First-principles data

We ran PET-OMAD-S (machine-learned potential) on BaYAgS2Se [Cmcm, orthorhombic] (remark: without LO-TO splitting) and found that its highest Γ-point phonon frequency is 267 1/cm.
We ran DFT-PBEsol on Ga5PSb4 [R3m] (on the lattice of In5PSb4) (remark: without LO-TO splitting) and found that its highest Γ-point phonon frequency is 270 1/cm.
We ran DFT-PBEsol on thallium bismuth selenide [R3m, rhombohedral] (remark: without LO-TO splitting) and found that its highest Γ-point phonon frequency is 148 1/cm.
When TiNb2Mo3 [Cmm2, orthorhombic] is calculated with DFT-PBEsol (remark: without LO-TO splitting), the highest Γ-point phonon frequency is 255 1/cm.